r2SCAN+rVV10 gives a (11-20)-oriented BiLi2CsBr6 surface (R-3, rhombohedral) (6.9 Å thin film) an electron affinity (EA) of 3.58 eV.
r2SCAN predicts that the (110) surface of Cu2CdSiS2Te2 (Fmm2) (14.4 Å film) has an electron affinity (EA) of 4.18 eV.
r2SCAN+rVV10 predicts that a (010)-oriented PtBa6S5 surface (C2/m, monoclinic) (20.1 Å thin film) has an electron affinity (EA) of 2.02 eV.
r2SCAN gives a (110)-oriented SnGe2 surface (Imma, orthorhombic) (slab thickness 9.9 Å, H-passivated) an electron affinity (EA) of 3.49 eV.
rSCAN gives a (101)-oriented Ga2Te5 surface (I4/m, tetragonal) (10.3 Å thin film) an electron affinity (EA) of 4.30 eV.
PBEsol+D3(BJ) gives a (010)-oriented Hg2MgTe3 surface (Cc, monoclinic) (13.7 Å thin film) an electron affinity (EA) of 4.11 eV.
HSEsol+SOC predicts that a 2D sheet of MoW4S7Se3 (Cm, monoclinic) (N = 2 layers) (remark: doubtful) has an electron affinity (EA) of 4.08 eV.
HISS+SOC gives a 2D sheet of TlHCl2 (P21/m, monoclinic) (1L nanosheet) an electron affinity (EA) of 3.43 eV.
PBEsol gives a (11-20)-oriented Ti3MgO6 surface (R-3, rhombohedral) (7.7 Å thin film) an electron affinity (EA) of 3.93 eV.
HISS gives a (11-20)-oriented Ba4SSe3 surface (R-3m, rhombohedral) (4.6 Å thin film) an electron affinity (EA) of 1.46 eV.
HSEsol predicts that a (100)-oriented HgCuAgSiS4 surface (I-4, tetragonal) (5.5 Å thin film) has an electron affinity (EA) of 4.52 eV.
r2SCAN gives a neutral Se-on-Te antisite in a sheet of Hf3S2SeTe3 (36-atom cell) an electron affinity (EA) of 4.68 eV.
PBEsol gives the (11-20) surface of RbPbTlBr6 (P312) (7.5 Å film) an electron affinity (EA) of 4.83 eV.
r2SCAN+D3(BJ)-ATM gives a neutral Hf vacancy in a sheet of Hf2SnS6 (36-atom cell) an electron affinity (EA) of 5.57 eV.
HISS gives a (100)-oriented BeCN2 surface (I-4m2, tetragonal) (8.9 Å thin film) an electron affinity (EA) of 1.30 eV.
HSE06 predicts that the (100) surface of Si7C (I-42m) (5.2 Å film) has an electron affinity (EA) of 4.09 eV.
HSE12 predicts that a (010)-oriented TaTlSe3 surface (Pnma, orthorhombic) (7.2 Å thin film) has an electron affinity (EA) of 3.64 eV.
r2SCAN+D3(BJ)-ATM predicts that a (100)-oriented AcLi2BS4 surface (I-42m, tetragonal) (6.3 Å thin film) has an electron affinity (EA) of 3.86 eV.
TM gives a (010)-oriented BiSn2SbTe5 surface (Cm, monoclinic) (9.3 Å thin film) an electron affinity (EA) of 4.31 eV.
PBEsol gives a (100)-oriented Tl3AgTe2 surface (P21/c, monoclinic) (9.9 Å thin film) an electron affinity (EA) of 3.71 eV.
WC gives a (001)-oriented BaTeS3 surface (Pnma, orthorhombic) (22.0 Å thin film) an electron affinity (EA) of 2.78 eV.
PBEsol+D3(BJ) predicts that the (010) surface of SrTlO2Br (P21/m) (6.5 Å film) has an electron affinity (EA) of 3.31 eV.
HSE06+D3 gives a 2D sheet of BaSe2O5 (C2/c, monoclinic) (N = 2 layers) an electron affinity (EA) of 2.40 eV.
PBEsol gives the (100) surface of KNaMoO2F4 (P4/nmm) (6.0 Å film) an electron affinity (EA) of 4.78 eV.
HSE06 gives a (010)-oriented InAgMg2S4 surface (Cm, monoclinic) (6.1 Å thin film) an electron affinity (EA) of 3.90 eV.
BEEF-vdW predicts that a (11-20) surface slab of In4P3As (approximately 10 Å thick, {110} in cubic notation, with nitrogen replacing the outermost arsenic) has an electron affinity (EA) of 4.53 eV.
mBEEF predicts that a (110)-oriented SrBa2SeO6 surface (Fm-3m, cubic) (11.8 Å thin film) has an electron affinity (EA) of 2.72 eV.
MVS gives a (11-20)-oriented Y2CN2O2 surface (P-3m1, trigonal) (9.2 Å thin film) an electron affinity (EA) of 0.87 eV.
LDA gives a (110)-oriented Ag2SiAs2 surface (I-42d, tetragonal) (12.0 Å thin film) an electron affinity (EA) of 4.26 eV.
HSE06 predicts that a (100)-oriented orthorhombic SnZnN2 surface (Pna21, orthorhombic) (8.8 Å thin film) has an electron affinity (EA) of 4.70 eV.
PBEsol predicts that the (100) surface of FrCuO (Cmcm) (15.2 Å film) has an electron affinity (EA) of 1.81 eV.
r2SCAN+D3(BJ)-ATM predicts that a (100)-oriented MgLiFrTe2 surface (I-4m2, tetragonal) (11.5 Å thin film) (remark: doubtful: the cells may differ in a second way, such as a distortion that only some of them made, so their differences needn't come from the stated change) has an electron affinity (EA) of 2.58 eV.